Calculated properties

MACE-MPA-0 (machine-learned potential) predicts that LiNa4O5Sb [Cm, No. 8] has an E_f of -1.69 eV per atom.
WC gives AlFeLa2O6 [I4/m, No. 87] (remark: not the ground state) a largest single-site spin moment (m_max) of 4.004 μB.
r²SCAN predicts that the (100) surface of double perovskite AgAuCl6Cs2 [I4/mmm, No. 139] (14.4 Å film) has a valence band maximum below the vacuum level of 6.33 eV.
PBEsol predicts that the (100) surface of Ba2I2MgS2 [I4/mmm, No. 139] (5.0 Å film) has a calculated direct gap Eg,dir of 3.018 eV.